DFT results

GGA-PBEsol gives diffusion of the interstitial O along the Σ3 (112)[1-10] symmetric tilt grain boundary in CsCl-type RhAl (remark: not checked against measurements) a migration barrier in the easiest direction minus the bulk's, plus the segregation energy of -0.57 eV.
GGA-PBEsol gives diffusion of the Si self-interstitial along the Σ11 (113)[1-10] symmetric tilt grain boundary in fluorite CoSi2 (remark: not checked against measurements; may depend on the cell's width; the defect's lowest form includes an antisite, and might come apart) a migration barrier in the easiest direction minus the bulk's, plus the segregation energy of -1.73 eV.
RPBE gives diffusion of the pair of substitutional Mg and a vacancy on Si sites along the coincidence interface of tetragonal MoSi2(110) with Ti-terminated TiN(111) (matched at 4:9 surface cells, rotated by 0.1°, TiN strained by 0.9% and 0.6%) (remark: the same calculation in r2SCAN missed its lab check; an idealized interface; may be too low, as the bulk's cell is small) a migration barrier in the easiest direction minus the bulk's, plus the segregation energy of -0.15 eV.
r²SCAN predicts that diffusion of the pair of substitutional Ni and a vacancy on Si sites along the (114)[1-10] symmetric tilt grain boundary in C11b MoSi2 (remark: not checked against measurements; may be too low, as the bulk's cell is small) has a migration barrier in the easiest direction minus the bulk's, plus the segregation energy of -4.06 eV.